Relaxed structures from a DFT study of these cases:
- a C dangling bond (backed by three Si) with added S near the interface of SiO2 on the polar faces of 4H-SiC
- a C dangling bond (backed by three Si) near the interface of SiO2 on the polar faces of 4H-SiC

They can include metastable forms and reference structures, such as a clean host or a free molecule. Learned potentials proposed many of the starting structures, and made any amorphous part.

A periodic cell (C91H7O63SSi120, charge +1), relaxed in HSE06:
282
Lattice="11.0972 0 0 -0.4268 11.089 0 -0.8096 0.6209 25.9901" pbc="T T T"
C 4.066 4.642 0.506
C 3.157 7.63 0.633
C 4.921 1.639 0.664
C 1.927 2.438 0.728
C 0.98 5.249 0.721
C 6.148 6.863 0.713
C 8.261 9.025 0.709
C 10.829 0.105 0.753
C 7.932 1.04 0.754
C 9.998 3.019 0.785
C 7.019 3.884 0.793
C 9.187 6.044 0.802
C 0.179 8.275 0.807
C 5.287 9.817 0.782
C 2.296 10.585 0.763
Si 2.764 5.853 1.188
Si 3.673 2.935 1.284
Si 5.737 5.136 1.31
Si 7.848 7.314 1.349
Si 4.869 8.086 1.343
Si 7.016 10.317 1.283
Si 1.408 0.65 1.39
Si 6.584 2.175 1.385
Si 8.72 4.305 1.4
Si -0.239 6.573 1.436
Si 1.884 8.82 1.357
Si 9.968 9.485 1.385
Si 4.024 11.046 1.376
Si 9.605 1.342 1.512
Si 0.532 3.577 1.457
C 2.748 5.839 3.127
C 3.625 2.901 3.185
C 5.724 5.109 3.204
C 7.877 7.31 3.228
C 4.872 8.07 3.22
C 1.9 8.805 3.234
C 7.025 10.307 3.195
C 4.026 11.034 3.245
C 1.46 0.678 3.254
C 9.593 1.378 3.339
C 6.584 2.149 3.257
C 0.615 3.592 3.288
C 8.732 4.348 3.265
C -0.217 6.557 3.282
C 9.995 9.516 3.258
Si 2.345 4.126 3.84
Si 4.448 6.34 3.834
Si 6.589 8.565 3.84
Si 6.164 0.423 3.875
Si 3.183 1.177 3.867
Si 0.195 1.879 3.944
Si 8.291 2.625 3.905
Si 5.313 3.389 3.87
Si 10.432 4.843 3.908
Si 7.434 5.591 3.863
Si 1.497 7.07 3.858
Si 9.579 7.797 3.89
Si 3.603 9.304 3.875
Si 0.613 10.022 3.885
Si 8.715 10.739 3.909
C 2.34 4.123 5.737
C 7.44 5.591 5.746
C 4.45 6.34 5.729
C 1.491 7.07 5.744
C 6.588 8.56 5.732
C 6.165 0.412 5.757
C 3.179 1.17 5.76
C 0.196 1.891 5.803
C 8.294 2.627 5.775
C 5.311 3.379 5.755
C 10.44 4.845 5.773
C 9.584 7.801 5.765
C 3.604 9.301 5.76
C 0.619 10.029 5.77
C 8.719 10.748 5.78
Si 1.479 0.664 6.413
Si 9.573 1.388 6.396
Si 6.582 2.132 6.388
Si 3.61 2.889 6.396
Si 0.637 3.624 6.39
Si 8.723 4.356 6.381
Si 5.727 5.11 6.37
Si 2.76 5.843 6.39
Si -0.217 6.576 6.376
Si 7.863 7.323 6.365
Si 4.883 8.064 6.376
Si 1.905 8.796 6.393
Si 10.008 9.527 6.402
Si 7.01 10.271 6.402
Si 4.033 11.022 6.398
C 8.729 4.355 8.249
C 5.725 5.112 8.244
C -0.213 6.58 8.244
C 7.861 7.331 8.234
C 1.477 0.668 8.292
C 9.574 1.387 8.259
C 6.579 2.123 8.261
C 3.611 2.883 8.285
C 0.643 3.626 8.258
C 2.757 5.84 8.278
C 4.885 8.063 8.263
C 1.905 8.795 8.276
C 10.01 9.532 8.279
C 7.012 10.277 8.286
C 4.032 11.019 8.286
Si 6.989 3.856 8.839
Si 9.161 6.114 8.826
Si 7.872 0.915 8.921
Si 4.88 1.65 8.945
Si 1.908 2.399 8.93
Si 10.038 3.103 8.853
Si 4.032 4.607 8.921
Si 1.051 5.344 8.914
Si 6.163 6.831 8.892
Si 3.187 7.565 8.918
Si 0.197 8.299 8.903
Si 8.295 9.044 8.905
Si 5.306 9.782 8.925
Si 2.33 10.521 8.919
Si -0.666 11.263 8.912
C 10.051 3.091 10.706
C 6.982 3.846 10.683
C 9.161 6.12 10.669
C 7.877 0.921 10.824
C 1.906 2.408 10.828
C 4.037 4.607 10.82
C 1.05 5.34 10.816
C 6.165 6.83 10.782
C 3.192 7.567 10.817
C 0.193 8.293 10.787
C 8.294 9.043 10.793
C 5.307 9.783 10.823
C 2.326 10.522 10.801
C -0.67 11.272 10.796
C 4.878 1.648 10.865
Si 8.731 4.353 11.091
Si 1.47 0.673 11.409
Si 5.771 5.091 11.388
Si -0.259 6.559 11.397
Si 7.881 7.297 11.388
Si 1.895 8.797 11.418
Si 10.012 9.54 11.395
Si 7.019 10.278 11.44
Si 9.586 1.424 11.456
Si 6.604 2.163 11.452
Si 3.6 2.899 11.501
Si 0.602 3.619 11.457
Si 2.764 5.842 11.451
Si 4.9 8.059 11.465
Si 4.02 10.996 11.481
C 8.739 4.336 12.812
C 1.475 0.676 13.262
C 5.817 5.079 13.264
C 2.784 5.857 13.35
C -0.286 6.529 13.293
C 7.9 7.266 13.279
C 1.877 8.794 13.288
C 10.015 9.555 13.26
C 7.019 10.278 13.323
C 9.582 1.451 13.425
C 6.62 2.176 13.377
C 0.562 3.623 13.404
C 4.918 8.054 13.402
C 4.018 10.979 13.4
C 3.582 2.919 13.456
Si 10.193 4.79 13.842
Si 7.638 5.434 13.789
Si 9.595 7.812 13.843
Si 8.355 2.88 13.871
Si 4.555 6.296 13.916
Si 1.421 7.068 13.889
Si 0.616 10.043 13.881
Si 8.728 10.774 13.924
Si 6.169 0.428 13.961
Si 3.16 1.145 13.96
Si 0.223 1.871 13.991
Si 5.348 3.413 13.957
Si 2.247 4.194 14.03
Si 6.664 8.525 13.958
Si 3.554 9.214 14.031
C 8.719 4.405 15.128
H 1.262 7.137 15.336
O 4.793 6.161 15.543
O 9.54 7.944 15.472
O 0.668 10.21 15.524
O 6.065 0.445 15.576
O 2.949 1.026 15.589
O 0.424 1.653 15.65
O 5.508 3.628 15.586
O 1.996 4.484 15.642
O 6.994 8.562 15.586
O 3.319 8.943 15.646
O 8.736 10.514 15.553
Si 8.49 9.005 16.119
Si 1.526 0.539 16.214
H 8.702 4.445 16.212
Si 5.183 4.914 16.512
Si 6.227 0.747 17.138
H 10.403 1.759 17.092
Si 2.399 5.141 17.073
O 2.435 6.753 17.077
Si 3.068 8.248 17.105
O 7.458 1.772 17.32
O 3.876 4.579 17.399
O 6.27 5.273 17.646
O 4.897 1.459 17.743
O 8.754 8.958 17.687
O 4.526 8.188 17.785
O 1.214 11.487 17.816
O 6.072 10.404 17.853
O 10.024 1.551 17.955
O 2.072 9.093 18.064
O 1.495 4.584 18.292
Si 8.611 2.161 18.378
O 8.718 3.784 18.497
Si 5.574 9.068 18.623
O 8.948 6.492 18.695
Si 8.385 7.996 18.924
Si 1.473 10.318 18.934
O 6.776 8.07 19.03
Si 4.559 2.218 19.134
Si 5.876 5.04 19.24
O 2.995 2.602 19.254
O 5.479 3.489 19.416
Si 8.693 5.084 19.461
Si 1.894 3.713 19.606
H 4.832 5.941 19.716
O 0.071 10.023 19.677
O 8.176 1.477 19.782
O 4.863 9.557 19.974
O 7.223 5.232 20.121
O 0.547 3.014 20.168
O 2.51 10.658 20.155
O 4.954 1.168 20.29
O 9.036 8.604 20.26
O 9.794 4.871 20.621
Si 4.06 10.763 20.652
O 2.456 4.682 20.814
Si 10.076 9.697 20.817
Si -0.5 3.617 21.249
Si 8.678 1.186 21.279
O 9.24 10.987 21.328
O 9.566 2.48 21.719
O 1.09 6.741 21.729
Si 1.695 5.283 22.106
O -0.274 9.01 22.092
O 7.347 0.97 22.212
O 4.532 10.664 22.205
O 0.443 4.263 22.435
Si 0.217 7.639 22.748
Si 5.629 11.513 23.049
O 10.042 6.73 23.235
O 2.589 5.524 23.439
O 5.179 1.497 23.866
O 8.842 4.409 24.11
O 1.151 7.91 24.054
O 4.154 3.694 24.224
O 9.552 1.903 24.263
O 5.074 5.991 24.328
O 3.938 8.201 24.29
O 6.688 8.206 24.319
O 2.365 10.13 24.348
O 6.198 10.635 24.273
O -0.019 11.279 24.33
O 2.584 1.62 24.402
O 8.744 10.267 24.362
Si 9.607 5.807 24.461
Si 3.677 5.164 24.588
Si 4.085 2.21 24.77
Si 5.308 7.507 24.838
Si 2.44 8.57 24.773
Si 7.314 9.639 24.842
Si 1.472 11.322 24.914
Si 9.591 11.575 24.876
Si 8.739 3.065 25.048
S 0.975 3.409 25.067
O -0.044 5.505 25.323
O 7.347 2.179 25.377
O 8.641 6.727 25.373
H 6.231 4.485 25.69
H -0.65 8.855 25.703
H 4.457 10.451 25.68

A periodic cell (C91H7O63SSi120, charge +1, net moment 2 μB), relaxed in HSE06:
282
Lattice="11.0972 0 0 -0.4268 11.089 0 -0.8096 0.6209 25.9901" pbc="T T T"
C 4.052 4.631 0.505
C 4.934 1.623 0.649
C 3.156 7.607 0.639
C 1.871 2.399 0.73
C 0.955 5.294 0.737
C 6.148 6.854 0.707
C 8.262 9.023 0.705
C 10.841 0.106 0.764
C 7.95 1.037 0.751
C 10.001 3.037 0.802
C 7.022 3.88 0.791
C 9.172 6.061 0.811
C 0.175 8.281 0.81
C 5.295 9.805 0.778
C 2.316 10.554 0.754
Si 2.745 5.846 1.197
Si 3.685 2.912 1.258
Si 5.734 5.128 1.307
Si 4.867 8.075 1.339
Si 7.022 10.314 1.282
Si 1.438 0.606 1.395
Si 6.595 2.169 1.379
Si 0.546 3.607 1.444
Si 8.72 4.317 1.407
Si 7.842 7.316 1.361
Si 1.887 8.802 1.355
Si 9.967 9.485 1.387
Si 4.033 11.031 1.37
Si 9.619 1.351 1.517
Si -0.246 6.585 1.457
C 2.741 5.835 3.133
C 3.608 2.891 3.16
C 5.718 5.106 3.2
C 7.866 7.314 3.238
C 4.868 8.066 3.217
C 1.897 8.8 3.235
C 7.024 10.306 3.194
C 4.028 11.029 3.241
C 1.462 0.67 3.254
C 9.594 1.38 3.342
C 6.584 2.146 3.251
C 0.609 3.602 3.285
C 8.726 4.351 3.271
C -0.232 6.566 3.299
C 9.99 9.516 3.261
Si 2.336 4.125 3.838
Si 4.441 6.338 3.834
Si 6.582 8.566 3.844
Si 6.164 0.42 3.873
Si 3.182 1.168 3.864
Si 0.196 1.885 3.938
Si 8.29 2.627 3.905
Si 5.307 3.385 3.857
Si 10.428 4.845 3.913
Si 7.428 5.591 3.866
Si 1.488 7.067 3.863
Si 9.569 7.8 3.9
Si 3.6 9.299 3.873
Si 0.609 10.015 3.887
Si 8.714 10.741 3.91
C 5.304 3.376 5.745
C 2.338 4.12 5.735
C 7.435 5.591 5.748
C 4.446 6.339 5.729
C 1.487 7.069 5.748
C 6.582 8.561 5.736
C 6.163 0.411 5.755
C 3.177 1.168 5.756
C 0.195 1.891 5.799
C 8.29 2.627 5.775
C 10.436 4.845 5.778
C 9.578 7.803 5.773
C 3.601 9.299 5.759
C 0.615 10.027 5.772
C 8.716 10.749 5.781
Si 1.477 0.663 6.412
Si 9.571 1.389 6.395
Si 6.578 2.131 6.385
Si 3.606 2.887 6.395
Si 0.634 3.624 6.39
Si 8.719 4.356 6.383
Si 5.722 5.108 6.367
Si 2.757 5.841 6.39
Si -0.222 6.576 6.38
Si 7.857 7.324 6.369
Si 4.878 8.063 6.377
Si 1.902 8.794 6.395
Si 10.004 9.527 6.406
Si 7.008 10.272 6.404
Si 4.031 11.021 6.397
C 5.721 5.109 8.242
C -0.216 6.58 8.247
C 7.857 7.331 8.237
C 1.476 0.667 8.292
C 9.572 1.388 8.258
C 6.575 2.123 8.259
C 3.609 2.882 8.284
C 0.641 3.625 8.258
C 8.726 4.355 8.251
C 2.755 5.839 8.279
C 4.882 8.062 8.264
C 1.903 8.795 8.277
C 10.008 9.533 8.282
C 7.009 10.277 8.287
C 4.03 11.019 8.285
Si 6.986 3.855 8.839
Si 9.158 6.114 8.828
Si 7.87 0.916 8.921
Si 4.878 1.649 8.945
Si 1.906 2.399 8.93
Si 10.036 3.103 8.853
Si 4.029 4.606 8.921
Si 1.049 5.344 8.916
Si 6.159 6.829 8.892
Si 3.185 7.564 8.919
Si 0.194 8.299 8.906
Si 8.292 9.044 8.907
Si 5.304 9.782 8.925
Si 2.328 10.52 8.92
Si -0.668 11.264 8.913
C 10.05 3.091 10.707
C 6.98 3.846 10.683
C 9.159 6.12 10.671
C 7.875 0.922 10.823
C 1.905 2.408 10.828
C 4.035 4.607 10.82
C 1.049 5.341 10.818
C 6.163 6.829 10.782
C 3.19 7.566 10.818
C 0.192 8.293 10.789
C 8.293 9.044 10.795
C 5.306 9.783 10.823
C 2.325 10.522 10.802
C -0.671 11.273 10.797
C 4.877 1.649 10.865
Si 8.729 4.353 11.092
Si 1.47 0.674 11.409
Si 5.769 5.091 11.388
Si -0.26 6.559 11.399
Si 7.879 7.297 11.389
Si 1.895 8.797 11.42
Si 10.011 9.541 11.396
Si 7.018 10.278 11.44
Si 9.585 1.425 11.456
Si 6.603 2.163 11.452
Si 3.599 2.899 11.502
Si 0.601 3.62 11.459
Si 2.762 5.842 11.453
Si 4.899 8.059 11.465
Si 4.019 10.996 11.482
C 8.738 4.336 12.813
C 1.475 0.676 13.262
C 5.817 5.08 13.264
C -0.287 6.53 13.295
C 7.899 7.267 13.28
C 1.877 8.794 13.291
C 10.015 9.556 13.261
C 7.019 10.278 13.324
C 9.582 1.452 13.426
C 6.619 2.176 13.379
C 0.562 3.624 13.406
C 2.784 5.858 13.352
C 4.919 8.054 13.401
C 4.019 10.979 13.4
C 3.581 2.92 13.457
Si 10.192 4.79 13.842
Si 7.637 5.434 13.789
Si 9.594 7.812 13.844
Si 8.355 2.88 13.872
Si 4.555 6.297 13.917
Si 1.42 7.069 13.893
Si 0.617 10.044 13.883
Si 8.728 10.774 13.925
Si 6.169 0.428 13.963
Si 3.16 1.146 13.96
Si 0.224 1.871 13.99
Si 5.348 3.414 13.957
Si 2.246 4.195 14.035
Si 6.664 8.525 13.959
Si 3.556 9.214 14.032
C 8.718 4.405 15.128
H 1.259 7.14 15.34
O 4.795 6.163 15.544
O 9.539 7.945 15.473
O 0.671 10.212 15.526
O 6.066 0.44 15.578
O 2.953 1.026 15.588
O 0.428 1.655 15.648
O 5.513 3.63 15.586
O 1.997 4.487 15.648
O 6.993 8.564 15.587
O 3.331 8.941 15.648
O 8.736 10.516 15.554
Si 8.489 9.006 16.12
Si 1.53 0.541 16.215
H 8.701 4.447 16.213
Si 5.188 4.916 16.511
Si 6.227 0.751 17.139
H 10.407 1.769 17.066
Si 2.406 5.143 17.078
O 2.449 6.756 17.082
Si 3.083 8.25 17.109
O 7.462 1.774 17.311
O 3.882 4.577 17.399
O 6.273 5.282 17.644
O 4.899 1.471 17.738
O 8.753 8.96 17.688
O 4.536 8.197 17.8
O 1.224 11.493 17.816
O 10.034 1.568 17.934
O 6.069 10.414 17.867
O 2.088 9.1 18.062
O 1.507 4.593 18.305
Si 8.619 2.168 18.363
O 8.716 3.79 18.489
Si 5.581 9.077 18.642
O 8.953 6.493 18.693
Si 8.393 7.998 18.927
Si 1.49 10.324 18.932
O 6.784 8.08 19.046
Si 4.566 2.227 19.133
Si 5.881 5.049 19.238
O 3.004 2.61 19.265
O 5.488 3.497 19.414
Si 8.695 5.085 19.459
Si 1.9 3.717 19.618
H 4.835 5.948 19.715
O 0.091 10.013 19.667
O 8.198 1.477 19.767
O 4.877 9.565 20.001
O 7.228 5.239 20.12
O 0.55 3.013 20.169
O 2.524 10.671 20.153
O 4.975 1.176 20.282
O 9.057 8.598 20.259
O 9.794 4.862 20.619
Si 4.07 10.779 20.662
O 2.452 4.679 20.838
Si -0.996 9.69 20.81
Si -0.501 3.61 21.25
Si 8.704 1.175 21.258
O 9.273 10.988 21.308
O 9.573 2.47 21.727
O 1.054 6.718 21.739
Si 1.674 5.272 22.125
O -0.252 9.016 22.09
O 7.387 0.938 22.193
O 4.526 10.709 22.223
O 0.433 4.24 22.448
Si 0.18 7.626 22.751
Si 5.659 11.54 23.04
O 9.961 6.768 23.207
O 2.552 5.514 23.474
O 5.309 1.618 23.824
O 8.825 4.45 24.134
O 1.113 7.86 24.063
O 4.055 3.676 24.233
O 2.74 1.459 24.335
O 9.669 1.986 24.316
O 5.095 5.958 24.329
O 3.908 8.119 24.286
O 6.654 8.24 24.293
O 2.344 10.04 24.331
O 6.184 10.661 24.285
O 0.003 11.289 24.34
O 8.726 10.327 24.358
Si 9.557 5.882 24.479
Si 3.678 5.17 24.591
Si 4.137 2.179 24.745
Si 5.311 7.49 24.831
Si 2.414 8.498 24.775
Si 7.304 9.659 24.838
Si 1.511 11.268 24.898
Si 9.615 11.597 24.89
Si 8.756 3.109 25.067
S 0.928 3.249 25.055
O -0.127 5.704 25.326
O 7.409 2.154 25.374
O 8.526 6.76 25.368
H 6.241 4.488 25.688
H -0.658 8.847 25.707
H 4.46 10.434 25.675

A periodic cell (C91H7O63SSi120, net moment 1 μB), relaxed in HSE06:
282
Lattice="11.0972 0 0 -0.4268 11.089 0 -0.8096 0.6209 25.9901" pbc="T T T"
C 4.053 4.629 0.518
C 3.152 7.608 0.645
C 4.929 1.631 0.655
C 0.952 5.294 0.75
C 6.145 6.855 0.72
C 8.259 9.022 0.714
C 10.841 0.108 0.755
C 7.944 1.046 0.762
C 1.906 2.395 0.797
C 10.009 3.029 0.791
C 7.021 3.883 0.804
C 9.17 6.056 0.814
C 0.173 8.279 0.816
C 5.291 9.808 0.783
C 2.305 10.561 0.757
Si 2.742 5.838 1.193
Si 3.646 2.907 1.269
Si 5.728 5.125 1.311
Si 4.863 8.077 1.34
Si 7.02 10.32 1.279
Si 1.438 0.651 1.386
Si 6.585 2.172 1.383
Si 0.58 3.575 1.422
Si 8.729 4.306 1.401
Si 7.842 7.313 1.364
Si 1.884 8.812 1.352
Si 9.97 9.493 1.381
Si 4.024 11.04 1.364
Si 9.623 1.352 1.508
Si -0.242 6.58 1.456
C 2.743 5.835 3.139
C 3.626 2.896 3.19
C 5.721 5.107 3.211
C 7.868 7.314 3.244
C 4.868 8.068 3.224
C 1.897 8.801 3.238
C 7.024 10.307 3.198
C 4.027 11.031 3.244
C 1.463 0.665 3.265
C 9.597 1.38 3.342
C 6.584 2.149 3.262
C 0.612 3.604 3.287
C 8.731 4.349 3.273
C -0.234 6.568 3.304
C 9.992 9.518 3.263
Si 2.34 4.12 3.837
Si 4.442 6.337 3.833
Si 6.583 8.567 3.841
Si 6.162 0.423 3.87
Si 3.182 1.174 3.864
Si 0.203 1.887 3.932
Si 8.293 2.626 3.9
Si 5.308 3.386 3.868
Si 10.435 4.841 3.907
Si 7.431 5.589 3.863
Si 1.489 7.067 3.858
Si 9.572 7.803 3.896
Si 3.599 9.303 3.869
Si 0.611 10.021 3.885
Si 8.717 10.744 3.904
C 2.34 4.121 5.743
C 4.448 6.34 5.734
C 6.584 8.562 5.738
C 6.164 0.412 5.76
C 3.179 1.168 5.764
C 0.197 1.892 5.802
C 8.293 2.627 5.778
C 5.311 3.379 5.76
C 10.438 4.846 5.78
C 7.438 5.592 5.752
C 1.489 7.07 5.751
C 9.579 7.805 5.775
C 3.602 9.301 5.762
C 0.616 10.026 5.777
C 8.718 10.75 5.783
Si 1.478 0.664 6.408
Si 9.574 1.39 6.39
Si 6.582 2.133 6.384
Si 3.609 2.888 6.394
Si 0.636 3.624 6.386
Si 8.723 4.357 6.379
Si 5.725 5.11 6.368
Si 2.758 5.841 6.387
Si -0.221 6.576 6.375
Si 7.859 7.325 6.365
Si 4.879 8.064 6.373
Si 1.903 8.795 6.391
Si 10.005 9.529 6.402
Si 7.009 10.273 6.399
Si 4.032 11.022 6.394
C 5.723 5.112 8.247
C -0.215 6.581 8.248
C 7.858 7.332 8.238
C 1.477 0.668 8.294
C 9.574 1.388 8.259
C 6.579 2.123 8.263
C 3.611 2.883 8.289
C 0.642 3.626 8.261
C 8.728 4.355 8.253
C 2.756 5.84 8.282
C 4.883 8.063 8.266
C 1.904 8.796 8.28
C 10.009 9.534 8.284
C 7.011 10.278 8.288
C 4.032 11.019 8.288
Si 6.988 3.856 8.837
Si 9.16 6.114 8.825
Si 7.872 0.916 8.918
Si 4.88 1.65 8.942
Si 1.908 2.399 8.927
Si 10.038 3.103 8.85
Si 4.031 4.607 8.919
Si 1.05 5.345 8.912
Si 6.161 6.831 8.89
Si 3.186 7.565 8.917
Si 0.196 8.3 8.902
Si 8.294 9.045 8.904
Si 5.306 9.783 8.923
Si 2.329 10.521 8.917
Si -0.666 11.265 8.91
C 10.051 3.092 10.708
C 6.981 3.847 10.685
C 9.161 6.12 10.671
C 7.877 0.922 10.825
C 1.906 2.409 10.829
C 4.037 4.608 10.822
C 1.05 5.342 10.818
C 6.164 6.831 10.784
C 3.192 7.568 10.819
C 0.193 8.294 10.79
C 8.294 9.045 10.796
C 5.308 9.784 10.824
C 2.326 10.523 10.803
C -0.669 11.274 10.798
C 4.879 1.649 10.867
Si 8.731 4.353 11.089
Si 1.471 0.674 11.407
Si 6.604 2.164 11.45
Si 5.77 5.092 11.386
Si -0.259 6.56 11.395
Si 7.881 7.298 11.386
Si 1.896 8.799 11.418
Si 10.012 9.542 11.394
Si 7.019 10.279 11.438
Si 9.586 1.425 11.453
Si 3.6 2.9 11.499
Si 0.602 3.62 11.456
Si 2.763 5.843 11.45
Si 4.9 8.06 11.462
Si 4.021 10.998 11.479
C 8.739 4.337 12.812
C 1.476 0.677 13.262
C 5.818 5.081 13.263
C -0.286 6.531 13.294
C 7.901 7.268 13.279
C 1.878 8.795 13.29
C 10.016 9.557 13.261
C 7.02 10.279 13.324
C 9.583 1.453 13.426
C 6.621 2.177 13.379
C 0.563 3.625 13.405
C 2.785 5.859 13.351
C 4.919 8.056 13.401
C 4.019 10.98 13.4
C 3.583 2.921 13.457
Si 10.193 4.791 13.84
Si 7.638 5.435 13.787
Si 9.595 7.813 13.842
Si 8.356 2.881 13.87
Si 4.556 6.298 13.914
Si 1.421 7.07 13.89
Si 0.618 10.045 13.881
Si 8.729 10.775 13.923
Si 6.17 0.429 13.961
Si 3.161 1.146 13.959
Si 0.226 1.872 13.989
Si 5.349 3.415 13.956
Si 2.248 4.196 14.031
Si 6.664 8.526 13.956
Si 3.556 9.216 14.03
C 8.72 4.406 15.127
H 1.261 7.141 15.337
O 4.797 6.165 15.542
O 9.539 7.945 15.472
O 0.67 10.213 15.525
O 6.065 0.441 15.577
O 2.953 1.025 15.588
O 0.431 1.656 15.648
O 5.513 3.632 15.585
O 1.998 4.489 15.644
O 6.994 8.563 15.585
O 3.329 8.945 15.648
O 8.736 10.515 15.552
Si 8.489 9.006 16.119
Si 1.529 0.541 16.216
H 8.702 4.447 16.212
Si 5.188 4.919 16.51
Si 6.227 0.751 17.138
H 10.407 1.78 17.066
Si 2.404 5.145 17.075
O 2.447 6.759 17.075
Si 3.081 8.253 17.108
O 7.46 1.775 17.309
O 3.881 4.581 17.395
O 6.273 5.283 17.642
O 4.898 1.467 17.737
O 8.752 8.959 17.686
O 4.536 8.196 17.793
O 1.223 11.489 17.817
O 10.029 1.563 17.927
O 6.071 10.411 17.86
O 2.086 9.1 18.062
O 1.502 4.593 18.294
Si 8.617 2.163 18.367
O 8.714 3.787 18.487
Si 5.578 9.078 18.639
O 8.946 6.493 18.685
Si 8.391 7.998 18.927
Si 1.486 10.321 18.939
O 6.781 8.08 19.039
Si 4.561 2.224 19.132
Si 5.883 5.044 19.238
O 3.001 2.615 19.25
O 5.489 3.492 19.403
Si 8.699 5.084 19.457
Si 1.897 3.723 19.614
H 4.836 5.943 19.713
O 0.084 10.011 19.667
O 8.194 1.463 19.762
O 4.869 9.567 19.989
O 7.229 5.236 20.116
O 0.548 3.014 20.153
O 2.521 10.667 20.157
O 4.963 1.174 20.281
O 9.052 8.601 20.256
O 9.804 4.869 20.606
Si 4.068 10.777 20.671
O 2.452 4.69 20.819
Si -0.999 9.688 20.82
Si -0.494 3.616 21.247
Si 8.698 1.176 21.263
O 9.269 10.988 21.306
O 9.566 2.48 21.696
O 1.047 6.717 21.735
Si 1.685 5.276 22.125
O -0.257 9.005 22.088
O 7.371 0.939 22.177
O 4.537 10.695 22.221
O 0.444 4.243 22.429
Si 0.176 7.615 22.761
Si 5.66 11.535 23.054
O 9.954 6.762 23.209
O 2.591 5.531 23.438
O 5.291 1.589 23.836
O 8.844 4.432 24.123
O 1.122 7.859 24.056
O 9.525 1.891 24.242
O 4.123 3.681 24.217
O 2.739 1.458 24.321
O 5.071 5.964 24.349
O 3.912 8.148 24.296
O 6.645 8.232 24.301
O 2.327 10.048 24.34
O 6.213 10.659 24.282
O -0.008 11.275 24.324
O 8.75 10.264 24.371
Si 9.555 5.87 24.489
Si 3.657 5.145 24.604
Si 4.123 2.189 24.75
Si 5.299 7.487 24.844
Si 2.412 8.508 24.782
Si 7.314 9.64 24.847
Si 1.494 11.287 24.899
Si 9.605 11.584 24.875
Si 8.766 3.082 25.051
S 0.968 3.288 25.05
O -0.137 5.75 25.332
O 7.367 2.192 25.394
O 8.495 6.733 25.366
H 6.234 4.484 25.701
H -0.659 8.849 25.713
H 4.454 10.436 25.68
